- GdBO3 [R-3c]: DFT (r2SCAN) ΔE_f -3.3 eV atom⁻¹
- In(NO₃)(OH)F [C2/m], (0 0 1) face: r2SCAN+rVV10 (remark: the crystal distorts in a learned potential) ionization potential (semilocal DFT) 7.91 eV, depth of the conduction band minimum below the vacuum level in semilocal DFT 4.10 eV
- NaSr₂YCu₂Zn₂ [P6̄m2]: r2SCAN+rVV10 cell volume per atom 29 A^3/atom
- SrRuGe₃ [I4mm], (1 0 3) face: DFT (r2SCAN) surface energy γ 1.0 J/m²
- spinel ZnGa₂O₄ [Fd3̄m]: hybrid DFT (HSE06) calculated E_g^dir 4.61 eV
- SnSiO₃ [P2₁/c], (1 0 1̄) face: DFT (r2SCAN) surface energy γ 0.5 J/m²
- Na7Mg8CdOF23 [Pm], (101) surface: DFT (r2SCAN) surface energy γ 0.7 J/m²
- Pb₂O₃ [R3̄], interstitial H (Hᵢ): the study of a defect in DD-RSH-CAM (with r2SCAN+rVV10's lattice and size correction) interstitial H donor level below the CBM (DD-RSH-CAM) 0.88 eV, defect acceptor level above the VBM (DD-RSH-CAM) 2.13 eV, min(E_T − E_V, E_C − E_T) for the deepest defect level in DD-RSH-CAM 0.88 eV, DD-RSH-CAM defect formation energy of the +1 hydrogen interstitial at the valence band edge (relative to gaseous H₂) -1.75 eV
- Bi₃GaMo₂O₁₂ [P4̄]: DFT (r2SCAN) net magnetic moment μ 0.0 μ_B/atom
- LiRhAl₂ [R3̄m], (101̄1) face: DFT (r2SCAN) work function Φ 3.5 eV
- Cu(BF₄)F₂ [C2/m], (0 0 1) face: HSE06, as a correction to r2SCAN+rVV10 HSE06 ionization potential 12.30 eV, hybrid-functional (HSE06) electron affinity at the most stable facet 9.55 eV
- CsTaSe₃ [P6₃mc]: r2SCAN+rVV10 net magnetic moment μ 0.0 μ_B/atom
- KLi5Nb6O12 [P-3m1]: hybrid DFT (HSE06) calculated band gap 2.4 eV
- Pd₂CuAg [R3̄m]: DFT (r2SCAN) ρ 10.86 g/cm^3, energy above the lowest-energy combination of other phases 26 meV atom⁻¹, cohesive energy per atom 3.81 eV atom⁻¹, DOS(E_F) 0.47 per eV per atom
- Ga₇P₇H₃Cl₃ [Pmn2₁]: r2SCAN+rVV10 ρ 3.43 g/cm^3, energy above the lowest-energy combination of other phases 15 meV atom⁻¹, cohesive energy per atom 3.45 eV atom⁻¹
- Ba4IrO6 [R-3c]: hybrid DFT (HSE06) calculated band gap 1.6 eV
- AlTa₃N₄ [P6₃/mmc]: DFT (r2SCAN) bulk modulus 341 GPa
- RbK₂TmV₂O₈ [P3̄m1]: HSEsol cell volume per atom 16 A^3/atom
- Ga₂Al₄O₉ [C2/m], interstitial K (Kᵢ): the study of a defect (r2SCAN, against HSE06's band edges) defect formation energy at mid-gap under the most favorable growth conditions 7.25 eV
- Hf₂Be₂PbTe₂ [Cmmm]: r2SCAN+rVV10 net magnetic moment μ 0.0 μ_B/atom
- Ga(NH₂)F₂ [Pnma]: vdW-DF3-opt2 ρ 3.45 g/cm^3, energy above the lowest-energy combination of other phases 10 meV atom⁻¹
- calcium ferrite-type MgAl₂O₄: DFT (r2SCAN) bulk modulus 216 GPa; vs measured: bulk modulus = 213 GPa (calcium ferrite type, equation-of-state fit, K' fixed to 4)
- Al35NbN36 [P3m1]: DFT (r2SCAN) (remark: the magnetic order is undecided) maximum atomic magnetic moment μ_max 0.80 Bohr magnetons, J_s 0.03 T, magnetic energy difference ΔE = E_other − E_FM (lowest-energy other order) 0.0 meV per magnetic atom
- CaCdZn₂F₈ [I4̄]: DFT (r2SCAN) ρ 4.82 g/cm^3, energy above the lowest-energy combination of other phases 19 meV atom⁻¹, cohesive energy per atom 4.03 eV atom⁻¹
- Al8V7O24(BO3)F [P1]: hybrid DFT (HSE06) ρ 3.45 g/cm^3, energy above the lowest-energy combination of other phases 85 meV atom⁻¹
- CuBe₇Zn₄ [P3̄m1]: DFT (r2SCAN) cell volume per atom 10 A^3/atom
- Rb2PbBr4 [Pbca]: r2SCAN+rVV10 elastic shear modulus 5 GPa, Young's modulus E 14 GPa
- LaBiO₃ [R3c]: hybrid DFT (HSE06) calculated E_g^dir 4.50 eV
- Mg2CdTe3 [Cmc21], (310) surface: r2SCAN+rVV10 surface energy γ 0.4 J/m²
- Li₁₂Mg₃Hf₂Zr₇N₁₈ [C2/m], (1 1 1̄) face: DFT (r2SCAN) surface energy γ 2.0 J/m²
- Mo4GaSi7 [Pm], slab: large: DFT (r2SCAN) r²SCAN relative adsorption energy ΔΔE_ads(H₂O − NH₃) 0.20 eV
- LiBiO₃ [Pnna]: hybrid DFT (HSE06) calculated E_g^dir 2.45 eV, bandgap calculated with spin–orbit coupling (SOC) 2.49 eV, ρ 7.25 g/cm^3, energy above the lowest-energy combination of other phases 27 meV atom⁻¹; vs measured: LiBiO3 (Pccn): optical gap = 1.63 eV (diffuse reflectance), optical gap = 1.8 eV (diffuse reflectance)